With TASK, we obtain for hydrogen interstitial near the interface of nitrided SiO₂ on polar 4H-SiC surfaces (1.0 Å into the 4H-SiC from interface 1, the Si face, (0001), of 4H-SiC against nitrided SiO2, bonded to 1 C + 1 Si at charge +1, bonded to 2 Si at charge -1) (remark: one site in one model; its depth differs with its charge; the same calculation in HSE06 missed its lab check) a transition level above valence band of 4H-SiC (+1/-1) of 1.66 eV.